Formula, Space group, Theory, Remark, Result
SrVO3 (strontium vanadium oxide), Cmcm, r2SCAN + SOC, -, spin magnetization μ₀M 0.13 T
TiW7, Im-3m, r²SCAN, -, number of electrons in occupied 3d states per Ti atom 2.9; centroid of the occupied Ti 3d PDOS (EF = 0) -1.73 eV; number of electrons in occupied 5d states per W atom 5.0; centroid of the occupied W 5d PDOS (EF = 0) -2.71 eV
Mg-Ag-In compound Mg8Ag6In, R-3, r²SCAN, -, colour parameter L* 84; a* coordinate in CIELAB color space 2; CIE 1976 b* coordinate 0.00; C* value in CIELAB color space 2
thio-LISICON Li4GeS4, -, r²SCAN, -, electron mass parallel to the b-axis 0.49 m0; electron m* (∥ a) 0.97 m0; conduction-band effective mass along c 1.4 m0
La-Pd-Al-Sn compound La2Pd3AlSn4, P-4m2, r²SCAN, -, formation energy -0.8 eV atom⁻¹
Ba2CaAl2Sb4 (barium calcium aluminum antimonide), C2/m, r2SCAN+rVV10, -, mean Bader basin volume V_Bader of Ba 30.0 Å³; mean Bader basin volume V_Bader of Ca 14.8 Å³; mean Bader basin volume V_Bader of Al 11.2 Å³; mean Bader basin volume V_Bader of Sb 48.0 Å³
La4VOSe6, P63mc, r2SCAN shifted to the HSE06 gap, -, no(589 nm) 2.75; index of refraction for c-polarized light (589 nm) 2.82
Ni2Se3O8, C2/c, r2SCAN+U shifted to the HSE06 gap, -, refractive index at 589 nm for light polarized at 46° to a 1.90; refractive index nb at 589 nm 1.92; 589 nm refractive index for polarization 35° off the c-axis 2.10
Pd2Au2Zn7, C2/m, r²SCAN, -, average interband dielectric loss factor ε″ over the 800–2500 nm band 44
gamma-TiCu, P4/nmm, r²SCAN, -, imaginary part of the interband dielectric function at 3 eV 13; imaginary part of the interband dielectric function at 5 eV 10
Cr-Co-Ni compound Cr2Co3Ni3, Pmmm, r²SCAN, -, magnetization 0.17 T; spin polarization ratio at the Fermi level 92 %
Cs3SbCl7, P4/mbm, r2SCAN+rVV10, -, first-neighbor distance r(Sb–Cl) 2.50 angstrom; first-neighbor distance r(Cs–Cl) 3.41 angstrom
Sc-Ir-Ga compound Sc6Ir7Ga16, Fm-3m, r²SCAN, "metallic, and in good metals electrons carry most of the heat", B/G ratio 3.07; longitudinal elastic wave velocity (vl) 4.64 km/s; transverse wave speed cT 2.21 km/s; average sound velocity 2.49 km/s; Debye characteristic temperature 293 K; κ_min 0.79 W/(m K)
Sr2PdIrO6 (strontium palladium iridium oxide), C2/m, r²SCAN, -, largest magnetic moment from the spin density integrated over an atomic sphere 1.03 μ_B
CsAgCaBr4, P21/m, HSE, -, calculated band gap 4.4 eV
Rb5O2Cl2, C2/m, r2SCAN+rVV10, -, net spin moment 0.0 Bohr magnetons per atom
CaLa2Au3, P4/mmm, r²SCAN, -, bulk resistivity times mean free path along the axis where the product is largest 19.1 ×10⁻¹⁶ Ω m²
La2Pt8Ge (lanthanum platinum germanide), Amm2, r²SCAN, -, bare conduction-electron plasma energy Ep 3.83 eV; smallest eigenvalue of the unscreened plasma frequency tensor 3.12 eV; lowest plasmon energy ħω_pl 12.45 eV; plasmonic figure of merit −ε′/ε″ at 633 nm 0.26; solar absorptance of an opaque sample 39 %; T_lum (film thickness 10 nm) 22 %
La-Co-Ru compound La12Co5Ru, C2/m, r2SCAN+rVV10, -, first-neighbor distance r(La–Co) 2.74 angstrom; first-neighbor distance r(La–Ru) 2.80 angstrom
Ca-Mg-Rh compound CaMgRh, Pnma, r²SCAN, -, formation energy -0.4 eV atom⁻¹
CaVSb3, Pbcm, r2SCAN+rVV10, -, formation energy -0.5 eV atom⁻¹
Ca3Pd4Bi2As2 (calcium palladium bismuth arsenide), P-3m1, r²SCAN, -, DOS at EF with SOC 0.34 per eV per atom
Sc2FeAl4Si2 (scandium iron aluminum silicide), I4/mmm, r²SCAN, -, bulk resistivity times mean free path along the axis where the product is largest 27.0 ×10⁻¹⁶ Ω m²
Ba-Co-Ga compound BaCoGa6, P4/mmm, r²SCAN, -, number of electrons in occupied 4p states per Ga atom 2.2; centroid of the occupied Ga 4p PDOS (EF = 0) -3.40 eV